r2SCAN run on amorphous Ga-Zn oxide (Ga:Zn = 1:1), O atom (bonded to 1 Ga and 2 Zn; 3.20 Å from the defect) at interstitial H (charge -1; as a hydroxyl; nearest metals Zn at 2.3 Å, Zn at 2.5 Å, Zn at 2.6 Å, Zn at 2.6 Å and Ga at 2.8 Å) (remark: such values missed their lab check; a learned potential made the glass; metals trap two of the electrons) finished: quadrupole coupling C_Q of ¹⁷O = 4.05 MHz, field-gradient asymmetry η = 0.54
r2SCAN run on amorphous In-Ga oxide (In:Ga = 1:2), O atom (bonded to 1 In and 2 Ga; 3.50 Å from the defect) at an O vacancy (charge +2; the missing O was bonded to 3 Ga; nearest metals Ga at 2.1 Å, Ga at 2.4 Å, Ga at 2.5 Å, In at 3.2 Å and Ga at 3.3 Å) (remark: such values missed their lab check; a learned potential made the glass) finished: quadrupole coupling C_Q of ¹⁷O = 6.54 MHz, field-gradient asymmetry η = 0.57
HSE06 on r2SCAN geometries run on non-crystalline In–Ga–Zn oxide with [In]:[Ga]:[Zn] = 1:1:4, O atom (bonded to 1 In and 3 Zn; 2.75 Å from the defect) at an O vacancy holding one H (charge +1; as H on metal; the missing O was bonded to 1 In and 3 Zn; nearest metals Zn at 1.8 Å, Zn at 1.8 Å, Zn at 2.0 Å, In at 2.4 Å and Ga at 3.6 Å) (remark: such values missed their lab check; a learned potential made the glass) finished: quadrupole coupling C_Q of ¹⁷O = 4.13 MHz
LAK on r2SCAN geometries run on low-density amorphous InGaZnO4 (5.53 g/cm³), O atom (bonded to 1 Ga and 2 Zn; 3.78 Å from the defect) at two interstitial H from a split H2 (charge 0; as one H on metal and a hydroxyl; the metals nearest to either H are Zn at 1.6 Å, Ga at 2.4 Å, Zn at 2.5 Å, Ga at 2.6 Å and Zn at 2.7 Å) (remark: such values missed their lab check; a learned potential made the glass) finished: quadrupole coupling C_Q of ¹⁷O = -3.55 MHz
HSE06 on r2SCAN geometries run on amorphous GaZnO_x (Ga/Zn = 1/5), O atom (bonded to 1 Ga and 3 Zn at 1.90 to 2.03 Å), quenched, defect-free, sample ID 6 (remark: such values missed their lab check; a learned potential made the glass) finished: quadrupole coupling C_Q of ¹⁷O = 1.85 MHz
r2SCAN run on amorphous GaZnO_x (Ga/Zn = 1/2), O atom (bonded to 1 Ga and 2 Zn at 1.84 to 1.96 Å), quenched, defect-free, sample ID 7 (remark: such values missed their lab check; a learned potential made the glass) finished: quadrupole coupling C_Q of ¹⁷O = -5.25 MHz, field-gradient asymmetry η = 0.79
HSE06 on r2SCAN geometries run on non-crystalline In–Ga–Zn oxide with [In]:[Ga]:[Zn] = 1:3:6, O atom (bonded to 1 Ga and 2 Zn; 3.43 Å from the defect) at interstitial H (charge -1; as H on metal; nearest metals Zn at 1.7 Å, Zn at 1.7 Å, Zn at 3.1 Å, Zn at 3.1 Å and Zn at 3.3 Å) (remark: such values missed their lab check; a learned potential made the glass; usually not the lowest form at this charge) finished: quadrupole coupling C_Q of ¹⁷O = 5.17 MHz
HSE06 on r2SCAN geometries run on amorphous Ga-Zn oxide (Ga:Zn = 2:1), O atom (bonded to 2 Ga and 1 Zn; 3.68 Å from the defect) at an O vacancy (charge +2; the missing O was bonded to 2 Ga and 1 Zn; nearest metals Ga at 1.9 Å, Ga at 2.2 Å, Zn at 2.5 Å, Ga at 3.4 Å and Ga at 3.5 Å) (remark: such values missed their lab check; a learned potential made the glass) finished: quadrupole coupling C_Q of ¹⁷O = 4.85 MHz